Within harmonic transition-state theory on r²SCAN+rVV10//rev-vdW-DF2, the reaction WOF4* → WOF3* + F* on Si-terminated tetragonal WSi2(112) precovered with 5.6 I per nm² (1.24 nm² cell) (remark: the same calculation in rev-vdW-DF2 missed its lab check on clean surfaces' barriers; the layer has a lower arrangement that the search missed; the surface itself rearranges; the layer rearranges into a higher form than its reference, and a lower one may exist; may include a further rebuilding of the surface; may be too fast, as any rise to the separated fragments isn't counted) is found to have a decadic logarithm of the reactive sticking coefficient at 300 °C in the absence of blocking by the layer of -9.0.
Within ωB97X-D3(BJ), NiCl2 + SiHCl3 → Ni(SiCl3)Cl + HCl (silylation, gas phase) is found to have a length of the reacting Ni–Cl bond in the first reactant of 2.07 Å, a Mayer bond order (MBO) of the reactive Ni–Cl bond in the first reactant of 1.15, a Hirshfeld charge of Ni in the first reactant of 0.41 e, a reacting H-Si bond distance in reactant 2 of 1.47 Å and a Mayer bond order in reactant 2 of the H–Si bond involved in the reaction of 0.94.
A Si atom (bonded to 1 H at 1.48 Å, 1 N at 1.81 Å and 2 C at 1.82 to 1.92 Å; 5.7 Å from the defect's centre; 0.7 Å into the 4H-SiC from the interface) at interstitial H (charge -1; 2.4 Å into the amorphous SiO2 from the interface) in a stack of nitrided SiO2 on 4H-SiC(11-20) was studied in PBEsol ΔSCF on HSE06 geometries (remark: atoms' shifts narrowly missed their lab check; one small model of the interface; the frozen core made Si's shifts 12% too large in test molecules), where its Si 2p BE shift (reference: mean peak position inside defect-free 4H-SiC) equals -0.49 eV, its initial-state contribution to the Si 2p core-level shift relative to the mean line position inside defect-free 4H-SiC equals -0.80 eV and its final-state contribution to the Si 2p core-level shift relative to the mean line inside defect-free 4H-SiC equals 0.31 eV.
Within TASK on r²SCAN geometries, rutile GeO2 (P42/mnm) with Sb on 6.25% of the Ge sites (2.2×10²¹ cm⁻³) (periodic array of neutral dopants, at the undoped r2SCAN lattice, no spin-orbit coupling) (remark: not checked against measurements) is found to have an ε_F − ε_c for rigid undoped-host bands at matched electron concentration of 1.492 eV and a density of states at the Fermi energy for a rigid-band model of the pristine host with equal electron density of 3e+21 per eV per cm³.
Within r²SCAN+rVV10, Mn substituting for B in free-standing single-layer h-BN (remark: the conduction band edge is a weakly bound state; such values missed their lab check) is found to have a donor level (1+/0) below E_c of 4.63 eV and an acceptor level (0/1-) below E_c of 2.02 eV.
Within binary-encounter-Bethe (BEB) theory on G0W0 levels//ωB97X-D3(BJ), gaseous SnCl4(py) (name: tetrachloro(pyridine)tin) (remark: this method missed its lab check) is found to have a maximum of the total ionization cross section σ_ion(E) for electron collisions of 30.1 Å².
The vacancy–Y complex (V_Al–Y_Al) in wurtzite aluminium nitride (space group P63mc) (charge -1, spin 1, about Cs symmetry, nucleus: Al with 4 N at 1.86 to 1.89 Å, 1.86 Å from the atom with the most spin, mean of 2 alike) was studied in hybrid DFT (HSE06) (remark: the isotropic part lacks core polarization), where its smallest-magnitude principal value of the ²⁷Al hyperfine tensor equals -13.3 MHz, its intermediate-magnitude principal value of the ²⁷Al hyperfine tensor equals -14.5 MHz and its largest-magnitude principal value of the ²⁷Al hyperfine tensor equals -14.6 MHz.
Within harmonic transition-state theory on r²SCAN+rVV10//rev-vdW-DF2, HCHO(ads) → HCO(ads) + H(ads) on Ru(0001) at a Cl precoverage of 5.9 nm⁻² (lateral cell area: 1.02 nm²) (remark: the same calculation in rev-vdW-DF2 missed its lab check on clean surfaces' barriers) is found to have a log10(k_f/s⁻¹) at 200 °C of 13.0, a log10(k_f/s⁻¹) at 300 °C of 13.1, a log10(k_f/s⁻¹) at 400 °C of 13.1 and a base-10 logarithm of the per-site reverse rate constant in s⁻¹ at 300 °C and unit coverages of 6.2.
F⁻-mediated splitting of TaO(OH)2-OTaO(OH)2 (Ta2O5 model cluster) at its Ta–O bond under aqueous conditions (+1 explicit H₂O, etchant 1 mol/L, metal coordinates the incoming group first) was studied in ωB97M-V/C-PCM//B3LYP-D4 (remark: this method missed its lab check; in ωB97M-V/SMD it lies below a neighboring minimum, so is no barrier from that side; includes the metal's uptake of water; the metal may hold too few waters; with so few waters the separated reactants lie too high, so the etchant seems too reactive; forms with a further bridge, which can be much lower, were left out), where its activation free energy from the separated reactants to the first transition state (Ta–F bond formation) at 25 °C equals -71.9 kJ mol⁻¹.
the surface reaction SiH2I2* → SiH2I* + I* on silicon-terminated CoSi2(111) precovered with 0.7 iPr-dad/nm² (1.49 nm² cell, iPr-dad: 1,4-diisopropyl-1,4-diazabutadiene) was studied in r²SCAN+rVV10//rev-vdW-DF2 (remark: the same calculation in rev-vdW-DF2 missed its lab check on clean surfaces' barriers; DFT didn't follow the whole path; the clean surface's cell may differ in width), where its difference in gas-referenced transition-state energy between the covered and clean surfaces (covered − clean) equals 0.36 eV.
Within DFT-PBEsol, Mn at the Σ7(321)[-111] symmetric tilt GB in bcc Mo (1.08 at/nm² of solute) (remark: the same calculation in r2SCAN missed its lab check) is found to have a strongest-binding-site segregation energy, relative to the most stable site in bulk Mo (negative if bound) of -0.82 eV.
the gas-phase ion-pair formation e⁻ + BMe2(dmp) → BMe(dmp)⁺ + CH3⁻ + e⁻ (dmp: 3-dimethylaminopropyl) was studied in PBE0-D3(BJ)//ωB97X-D3(BJ) (remark: not checked against measurements), where its thermochemical onset at 0 K equals 8.12 eV.